Task: estimate the DFT-r2SCAN result for Co at the coincidence interface of Mo(110) with N-terminated wurtzite AlN(000-1) (one solute atom per 0.84 nm², matched at 6:5 surface cells, rotated by 19.5°, AlN strained by 1.4% and -0.6%) (remark: not checked against measurements; an idealized interface, with no sites tried inside the AlN; includes a transfer of charge that parted faces wouldn't have).
Answer: E_seg^FS, solute from a bulk substitutional site in Mo to the AlN fracture surface (negative = binding) -1.78 eV

Q: What does PW6B95-D3(BJ)//ωB97X-D3(BJ) give for the protolytic elimination of HF from RhF6 + H2O2 to form Rh(OOH)F5 in the gas phase (remark: the same calculation in ωB97M-V missed its lab check on activation energies; part of the path wasn't followed, so the barrier may be higher)?
A: The enthalpy change from separated reactants to the quartet-path TS at 298 K is -107.0 kJ mol⁻¹.